{"formula": "Hg5Re2O10", "sg": "#14", "xc": "r2SCAN+rVV10", "m*_DOS,h [m0]": 2.8, "300 K effective density of valence-band states N_V [per cm³]": 1.2e+20, "splitting of the top two valence bands [eV]": 0.00}
{"formula": "ordered CrBr0.5Cl1.5", "sg": "#6", "xc": "r2SCAN+U+rVV10", "m*_DOS,h [m0]": 5.8, "300 K effective density of valence-band states N_V [per cm³]": 3.5e+20, "energy offset ΔE to the next same-spin valence band [eV]": 0.02}
{"formula": "Cd5GeBr12", "sg": "#12", "xc": "r2SCAN+rVV10", "m*_DOS,h [m0]": 5.7, "300 K effective density of valence-band states N_V [per cm³]": 3.5e+20, "splitting of the top two valence bands [eV]": 0.77}
{"formula": "Ba(OH)Cl·4H2O", "sg": "#2", "xc": "r2SCAN+rVV10", "m*_DOS,h [m0]": 11, "300 K effective density of valence-band states N_V [per cm³]": 8.7e+20, "splitting of the top two valence bands [eV]": 0.01}
{"formula": "Cr2O5", "sg": "#59", "xc": "r2SCAN+U+rVV10", "m*_DOS,h [m0]": 15, "300 K effective density of valence-band states N_V [per cm³]": 1.5e+21, "energy offset ΔE to the next same-spin valence band [eV]": 0.00}
{"formula": "InAsSe3", "sg": "#36", "xc": "r2SCAN+rVV10", "m*_DOS,h [m0]": 1.4, "300 K effective density of valence-band states N_V [per cm³]": 4.2e+19, "splitting of the top two valence bands [eV]": 0.05}
{"formula": "NiMn5Cl12", "sg": "#12", "xc": "r2SCAN+U+rVV10", "m*_DOS,h [m0]": 3.7, "300 K effective density of valence-band states N_V [per cm³]": 1.8e+20, "energy offset ΔE to the next same-spin valence band [eV]": 0.00, "magnitude of the VBM offset between spin channels [eV]": 0.28}
{"formula": "C10H16Ag2Br4N4", "sg": "#14", "xc": "r2SCAN+rVV10", "m*_DOS,h [m0]": 3.1, "300 K effective density of valence-band states N_V [per cm³]": 1.4e+20, "splitting of the top two valence bands [eV]": 0.00}
{"formula": "GeBr2", "sg": "#64", "xc": "r2SCAN+rVV10", "m*_DOS,h [m0]": 2.1, "300 K effective density of valence-band states N_V [per cm³]": 7.8e+19, "splitting of the top two valence bands [eV]": 0.17}
{"formula": "PbSiSe3", "sg": "#12", "xc": "r2SCAN+rVV10", "m*_DOS,h [m0]": 3.0, "300 K effective density of valence-band states N_V [per cm³]": 1.3e+20, "splitting of the top two valence bands [eV]": 0.01}
{"formula": "CoMoTeO6", "sg": "#18", "xc": "r2SCAN+U+rVV10", "m*_DOS,h [m0]": 4.2, "300 K effective density of valence-band states N_V [per cm³]": 2.2e+20, "energy offset ΔE to the next same-spin valence band [eV]": 0.33}
{"formula": "YPSe2S2", "sg": "#2", "xc": "r2SCAN+rVV10", "m*_DOS,h [m0]": 3.8, "300 K effective density of valence-band states N_V [per cm³]": 1.9e+20, "splitting of the top two valence bands [eV]": 0.42}